compound	symmetry	case	functional	specific surface energy [J m⁻²]
LuSmO3	Pnma	(110)-oriented surface	r2SCAN	1.55